Simulation summary

* the reaction iPr-dad* → CH3CH(CH2)NCHCHNCH(CH3)CH3* + H* on Ni-terminated δ-Ni2Si(100) (axes b < a < c), iPr-dad: 1,4-diisopropyl-1,4-diazabutadiene: r2SCAN+rVV10//rev-vdW-DF2 (remark: not checked against measurements) reaction energy for separately adsorbed reactants and products 0.81 eV
* gaseous Mo(iPrCp)2⁺, quartet, cation of: bis(isopropylcyclopentadienyl)molybdenum: r2SCAN-D4//ωB97X-D3(BJ) electronic energy of the doublet relative to the quartet 0.24 eV
* Si–N bond-breaking reaction of Si(NH<sub>2</sub>)<sub>3</sub>-NHSiH<sub>3</sub> (a cluster representing silicon nitride) with HF and H<sub>3</sub>PO<sub>4</sub> in water, 3 additional explicit water molecules, 1 M preassociated etchant, associative pathway: LC-ωPBE-D3(BJ)/SMD//B3LYP-D4 (remark: this method missed its lab check; the vibrations don't confirm a saddle) ΔG‡(TS1) vs. separated reactants (Si–F formation, 25 °C) 2.2 kJ/mol
* gas-phase EI fragmentation SO<sub>2</sub>F + e⁻ → [SO<sub>2</sub>]⁺ + F + 2e⁻: B2GP-PLYP-D3(BJ)//ωB97X-D3(BJ) (remark: not checked against measurements) thermochemical threshold E<sub>th</sub>(0 K) 13.95 eV
* third transition state in the aqueous oxidation of the Si-Si bond of SiH2(OH)-SiH2PH2 (a cluster model of phosphorus-doped silicon) by H2O2, 3 further explicit waters, etchant at 1 mol/L, multistep oxidation; at this point: Si-O forms, Si-Si breaks, O-O breaks and 3 H transfers: B3LYP-D4/C-PCM Si–Si_LG distance (LG: leaving group) 2.443 Å, imag. freq. (abs. value) 374 1/cm
* hexagonal Laves phase MgIr<sub>2</sub>, r2SCAN-relaxed structure: r2SCAN + Boltzmann transport with a constant mean free path (remark: this method missed its lab check) weak-field ordinary Hall coefficient at 295 K with the magnetic field along the a axis 2.63 ×10⁻¹⁰ m³/C, weak-field ordinary Hall constant at 295 K for a c-axis field (positive if hole-like) 2.02 ×10⁻¹⁰ m³/C, 295 K ordinary Hall coeff. (low field, avg. over directions, − for electrons, + for holes) 2.43 ×10⁻¹⁰ m³/C
* anatase TiO2 with 2 Ba for Ti and 2 O vacancies in 8 formula units, lowest arrangement found, stress-free, space group P-1, the ideal anatase cell's axes a ≤ b: DFT (LDA) (remark: the same calculation in r2SCAN+rVV10 missed its lab check; the anatase cell is probably only metastable) soft TO mode frequency for E ∥ a 197 1/cm, soft-mode frequency ω<sub>s</sub> in the b direction 93 1/cm, polar soft-mode frequency ω<sub>SM</sub> along c 40 1/cm, soft-mode share of the a-axis lattice permittivity 0.14, ratio of the soft-mode dielectric strength to the ionic permittivity along b 0.26, c-axis soft-mode contribution normalized to the c-axis ionic dielectric constant 0.10
* Mo in Im-3m, in uniaxial strain normal to (110), lateral lattice held: DFT (r2SCAN) P-wave modulus M at small strain 427 GPa
* gaseous MoOF3, 10 Pa in N<sub>2</sub> carrier gas at 100 Pa: unimolecular rate theory on ωB97M(2)//PBE0-D3(BJ) (remark: the same calculation in ωB97M-V missed its lab check on main-group rates) log10 of an upper bound on the summed rates of all one-step unimolecular decomposition channels in s⁻¹ at 100 °C -46.7, log10 of an upper bound on the summed rates of all one-step unimolecular decomposition channels in s⁻¹ at 200 °C -33.4, log10 of an upper bound on the summed rates of all one-step unimolecular decomposition channels in s⁻¹ at 300 °C -24.8, log10 of an upper bound on the summed rates of all one-step unimolecular decomposition channels in s⁻¹ at 400 °C -18.9
* glassy Ta<sub>2</sub>O<sub>5</sub>, reaction Ta-O + H2O → Ta-OH + H-O of one molecule with one Ta-O bond, attack on the Ta of an TaO5 unit at one 1.85 Å bond chosen for a low saddle point, leaving O shared by 2 Ta with a bridging angle of 134°: r2SCAN+rVV10 (remark: this method missed its lab check on reaction energies; a learned potential made the glass; other bonds change too; the search is unsure in glasses with a metal; the attacked bond doesn't fully break) ΔG<sub>rxn</sub> (25 °C, each gas at 1 bar) -0.33 eV, ΔG<sub>rxn</sub> (400 °C, each gas at 1 bar) 0.31 eV, ΔG<sub>rxn</sub> (900 °C, each gas at 1 bar) 1.12 eV
* AlMeCl2 adsorbed on bare Si(100), with buckled dimers (p(2×2)), coverage 0.85 per nm², reacted: split into AlCl2 (on Si) and CH3 (on Si), 1 Al-C bond opened: HSE06-D3//r2SCAN+rVV10 (remark: the same calculation in r2SCAN+rVV10 missed its lab check; counts from the monomer, though the vapour can be largely dimers; other products may be lower) reactive adsorption energy relative to the gas-phase molecule (negative = exothermic) -2.74 eV
* Cl-covered Ge(001)-2×1, reaction SiCl2(g) + Cl* → SiCl3* (insertion in a surface bond) at a surface Sn atom next to Ge, 2.56 nm² cell: ωB97M-V//r2SCAN+rVV10 with a CCSD(T) cluster correction (remark: not checked against measurements) reaction energy ΔE, separated reactants → product -2.12 eV
* wz-Ga<sub>0.75</sub>Sc<sub>0.25</sub>N with a cation-site Al concentration of 16.7%, σ = 0, single SQS configuration, Ga<sub>28</sub>Sc<sub>12</sub>Al<sub>8</sub>N<sub>48</sub>: DFT (PBEsol) (remark: the same calculation in r2SCAN+rVV10 missed its lab check) basal-plane high-frequency permittivity ε<sub>∞</sub>,11, 3 ∥ c 5.92, extraordinary component of the high-frequency dielectric tensor, E ∥ c 6.12
* tungsten–thallium neutral-atom pair in isolation, ΔE = E<sub>pair</sub> − ΣE_atom, lowest electronic state identified: scalar-relativistic LDA (remark: not checked against measurements; lacks spin-orbit coupling, which matters here) interatomic potential at 1.2 Å 137.1 eV, interatomic potential at 1.3 Å 90.09 eV, interatomic potential at 1.4 Å 59.42 eV, interatomic potential at 1.5 Å 38.84 eV, interatomic potential at 1.6 Å 25.08 eV, interatomic potential at 1.8 Å 9.805 eV
* silver in Fm-3m, Co solute atom at an Ag lattice site, coherent TB on (111),: DFT (r2SCAN) (remark: an electronic state is unsure) m_Co at the fault-plane nearest site 2.00 μB, magnetic moment of Co far from the fault 2.02 μB
* bare TiN(100), reaction C5H7O2* + H2O → Hacac + OH* at a full inhibitor layer of acetylacetone (enol) (bound by Hacac → C5H7O2* + ½ H2; 3.4 per nm²), 1.78 nm² cell, gas at 10 Pa: transition-state theory on optB88-vdW//r2SCAN+rVV10 (remark: r2SCAN+rVV10 missed its lab check on layers' densities and losses) E<sub>a</sub> for desorption of the gaseous product (Arrhenius, 250 °C) 1.07 eV, log10 k in s⁻¹ for the product desorption step at 250 °C 9.2
* Rh_3 on α-cristobalite SiO<sub>2</sub>(101) with 4.9 F/nm², minimum-energy surface-parallel geometry: r2SCAN+rVV10 (remark: the flat form isn't level) closest Rh···Rh contact within the cluster 2.37 Å, shortest interatomic distance to F in the surface 2.00 Å, Q<sub>Bader</sub> of the cluster 0.41 e, net spin magnetization of the cluster by Hirshfeld partitioning 1.0 μB, binding energy of the cluster to the surface, relative to the free cluster in the same frozen geometry (positive if bound) 0.93 eV
* dissociation step *CH<sub>3</sub>C(O)<sub>2</sub>CHC(CH<sub>3</sub>)O → *CH<sub>3</sub>C(CH)O + *CH<sub>3</sub>C(O)O on the (111) facet of Ni: rev-vdW-DF2 (remark: not checked against measurements) reaction energy for separately adsorbed reactants and products -1.13 eV
* acetic acid adsorbed on θ-TaN(0001), with a full layer of NH in the places of the next N, adsorbed without dissociation, 1.12/nm²: rev-vdW-DF2 (remark: not checked against measurements; an idealized termination) ΔE<sub>ads</sub> (negative means binding) -0.45 eV
* amorphous indium gallium zinc oxide with an atomic ratio of In:Ga:Zn = 5:1:6, O atom (bonded to 2 In, 1 Ga and 1 Zn; 3.06 Å from the defect) at an O vacancy holding one H (charge +1; as H on metal; the missing O was bonded to 3 In; nearest metals In at 2.1 Å, In at 2.3 Å, In at 2.6 Å, In at 2.9 Å and In at 3.3 Å): HSE06 on r2SCAN geometries (remark: such values missed their lab check; a learned potential made the glass) nuclear quadrupole coupling constant C_Q of ¹⁷O -1.25 MHz
* InGaZnO<sub>4</sub> quenched into the amorphous state at 270 K ps⁻¹, In atom (bonded to 6 O; to 5 O without the defect; 3.25 Å from the defect) at interstitial H (charge +1; as a hydroxyl; nearest metals Ga at 2.4 Å, Zn at 2.4 Å, Zn at 2.6 Å, Zn at 2.9 Å and Zn at 3.2 Å): DFT (r2SCAN) (remark: such values missed their lab check, which had only other elements; a learned potential made the glass) ¹¹⁵In C_Q 157 MHz, asymmetry parameter of the nuclear quadrupole interaction 0.86
* copper in Fm-3m, randomly distributed H interstitials, c = 2.9/100 per lattice site: DFT (PBEsol) rms displacement u<sub>rms</sub> of atoms from their lattice sites 0.02 Å, largest principal strain against the perfect crystal at equal volume (in any cell, uncertain by up to 2 points) 1.3 %, average number of copper atoms coordinating an interstitial 6
* bond scission of adsorbed Ni(CO)<sub>3</sub> that gives Ni(CO)<sub>2</sub>* and CO* on the Si-terminated (111) surface of NiSi<sub>2</sub>: rev-vdW-DF2 (remark: this method puts whole depositions too far uphill) reaction energy for separately adsorbed reactants and products 0.33 eV
* a free-standing (111) film of 5 cation layers cut from polar orthorhombic (Pca21) Hf0.5Zr0.5O2, polar axis c, Hf and Zr in alternate planes, with 2 H2O taken up on each face and 1 × (H⁺ taken off on the positive face and H⁺ added on the negative face) per 45 Å² cell: r2SCAN+rVV10 (remark: not checked against measurements; sensitive to the arrangement of H; the k-mesh can miss a band edge) EA (bulk band edge, positive polar face) 1.65 eV, bulk-referenced electron affinity (negative polarization face) 1.71 eV